Calculated properties

crystal	case	theory	remark	result
amorphous SiO2 with 4.1 OH per nm²	trimethylindium adsorbed on a full inhibitor layer of (dimethylamino)trimethylsilane (bound by SiMe3(NMe2) + H* → SiC3H9* + C2H7N; 2.8 per nm²), less one molecule per cell,, 1.45 nm² cell	transition-state theory on r²SCAN+rVV10	not checked against measurements; one patch of a glass that a learned potential made; the slab has a lower form; with estimated vibrations	Arrhenius activation energy of molecular desorption (250 °C) 0.70 eV; log10 of the prefactor of molecular desorption in s⁻¹ (250 °C) 19.2; log10 of the rate constant of molecular desorption in s⁻¹ (150 °C) 10.8; log10 of the rate constant of molecular desorption in s⁻¹ (250 °C) 12.4
NH2/NH-terminated amorphous Si3N4 (4.3 NH2/nm², 4.3 NH/nm²)	Mo(CO)6 adsorbed on a full inhibitor layer of 1,2,4-triazole (bound by triazole + NH2* → C2H2N3* + NH3; 3.4 per nm²), 1.16 nm² surface unit cell	transition-state theory on optB88-vdW//r²SCAN+rVV10	not checked against measurements; one patch of a glass that a learned potential made; the slab has a lower form; with estimated vibrations	Arrhenius activation energy of molecular desorption (250 °C) 0.69 eV; log10 of the rate constant of molecular desorption in s⁻¹ (150 °C) 8.2; log10 of the rate constant of molecular desorption in s⁻¹ (250 °C) 9.8; log10 of the rate constant of molecular desorption in s⁻¹ (350 °C) 10.9
W (110), bare	WCl5 adsorbed on a full inhibitor layer of (dimethylamino)trimethylsilane (bound by SiMe3(NMe2) → SiC5H14N* + ½ H2; 2.0 per nm²), less one molecule per cell,, 1.48 nm² surface unit cell	transition-state theory on rev-vdW-DF2//r²SCAN+rVV10	not checked against measurements; with estimated vibrations	Arrhenius activation energy of molecular desorption (400 °C) 6.10 eV; log10 of the rate constant of molecular desorption in s⁻¹ (250 °C) -41.3; log10 of the rate constant of molecular desorption in s⁻¹ (400 °C) -28.1; log10 of the rate constant of molecular desorption in s⁻¹ (550 °C) -19.8